{"formula": "C1 Ge2 Si2 Zr1", "sg": "Cm", "xc": "r2SCAN meta-GGA", "remark": "doubtful", "density of states within about 0.2 eV of the Fermi level [states/eV per atom]": 0.288}
{"formula": "Mn3 N1 Rh1", "sg": "Pm3̄m", "case": "+3.6% equibiaxial strain in (001)", "xc": "DFT (PBEsol)", "remark": "doubtful", "volume [Å³ per atom]": 10.7}
{"formula": "Pb1 Pd5 Sn1", "sg": "R3m", "xc": "DFT (PBE)", "energy of formation [eV per atom]": -0.26}
{"formula": "TiSSe", "case": "sheet", "xc": "HSE03", "computed band gap [eV]": 0.00}
{"formula": "PbMgSSe", "sg": "Pmm2", "xc": "DFT (PBE)", "mean electron mass [electron masses]": 0.13}
{"formula": "C1 N5 Ta1 V5", "sg": "P3m1", "xc": "r2SCAN meta-GGA", "density of states within about 0.4 eV of the Fermi level [states/eV per atom]": 0.706}
{"formula": "Bi1 K1 O6 Ti2", "sg": "Fm3̄m", "case": "at 4 GPa", "xc": "GLLB-SC", "mean electron mass [electron masses]": 0.38}
{"formula": "CsGeClI2", "sg": "Pmmm", "xc": "DFT (PBEsol)", "mean electron mass [electron masses]": 0.81}
{"formula": "L12 Ag3Au", "sg": "Pm-3m", "case": "on the lattice of Ag3In", "xc": "rSCAN", "density of states within about 0.2 eV of the Fermi level [states/eV per atom]": 0.264}
{"formula": "Bi3 In4 Sb1", "sg": "Pmma", "xc": "DFT (PBE)", "lattice constant a [Å]": 7.068, "lattice constant b [Å]": 7.061, "lattice constant c [Å]": 9.831, "density [g/cm³]": 8.177, "mean distance to the nearest neighbour [Å]": 3.114, "shortest distance from Sb to its first shell of neighbours [Å]": 3.077}
{"formula": "Cd1 Se1 Te1 Zn1", "sg": "P3m1", "case": "under uniaxial strain of -1.5% in the [11̄00] direction", "xc": "DFT (PBE)", "volume [Å³ per atom]": 29.3}
{"formula": "Ag1 W4", "sg": "I4/m", "xc": "EAM (force field)", "bulk modulus [GPa]": 254}